With harmonic transition-state theory on optB88-vdW//rev-vdW-DF2, we obtain for the reaction N2H4* + Cl* → NH2NH* + HCl* on the Ir(111) surface (remark: the same calculation in rev-vdW-DF2 missed its lab check on barriers; a lower minimum lies just before the saddle) a log10 of the forward rate constant in site⁻¹ s⁻¹ at 200 °C and unit coverages of 4.2, a log10 of the forward rate constant in site⁻¹ s⁻¹ at 300 °C and unit coverages of 6.0 and a log10 of the forward rate constant in site⁻¹ s⁻¹ at 400 °C and unit coverages of 7.2.